{"compound": "NiZrHfS4", "space_group": "Cm", "method": "PET-OMat-S+D3(BJ) (machine-learned potential)", "remark": "without LO-TO splitting", "highest Γ-point phonon frequency [cm^-1]": 394}
{"compound": "HgMg3S4", "space_group": "P-43m", "system": "+2% equibiaxial strain in (110)", "method": "PBEsol+D4", "remark": "without LO-TO splitting", "highest Γ-point phonon frequency [cm^-1]": 342}